Calculated properties

Formula & Case & Theory & Remark & Result \\
\hline
amorphous SiO$_{2}$ surface with 4.1 OH groups per nm² & band of the rock of CH3 bonded to N (the 3rd highest in wavenumber of 3 such; 4 modes per cell) at the reacting site before the step O-H* + O-Hf(C5H5)(NMe2)2* → (O)2Hf(C5H5)(NMe2)* + HNMe2 (earlier: HfCp(NMe2)3 binds at O-H and loses NMe2 as HNMe2), simulation cell of 1.5 nm² & rev-vdW-DF2 & such values missed their lab check in r2SCAN+rVV10; one small patch, and a learned potential made the glass & harmonic wavenumber (intensity-weighted mean) 1040 cm-1 \\
β-Si$_{3}$N$_{4}$(0001) with surface densities of 6.0 nm⁻² for NH$_{2}$ and 6.0 nm⁻² for NH & band of the bend of NH bonded to two Si (the 2nd highest in wavenumber of 4 such; one mode per cell) at the reacting site before the step N-HfCl3* + NH3 → N-HfCl2(NH2)* + HCl (earlier: HfCl4 binds at N-H and loses Cl as HCl), simulation cell of 1.5 nm² & r²SCAN+rVV10 & such values missed their lab check in r2SCAN+rVV10 & harmonic wavenumber 1170 cm-1; harmonic wavenumber with D in place of H 1013 cm-1 \\
clean Si(001)-2×1 & gain peak (mostly the P-H stretch of PH2 bonded to Si) in the infrared difference spectrum (after less before, reacting groups only, field normal to the surface, 20 cm-1 line width) of the step PH3(g) → PH2* + H* (at the two atoms of one dimer (bare Si and bare C)), 2.4 nm² cell & r²SCAN+rVV10 & the product may have lower forms & harmonic wavenumber 2343 cm-1 \\
hydroxylated monoclinic HfO2(001), with 7.6 bridging OH per nm² & band of the bend of OH bonded to two Hf (the 3rd highest in wavenumber of 5 such; 4 modes per cell) at the reacting site after the step O-H* + HfCl4 → O-HfCl3* + HCl, 1.1 nm² cell & r²SCAN+rVV10 & such values missed their lab check in r2SCAN+rVV10; the product may have lower forms & harmonic wavenumber (intensity-weighted mean) 753 cm-1; harmonic wavenumber with D in place of H 582 cm-1 \\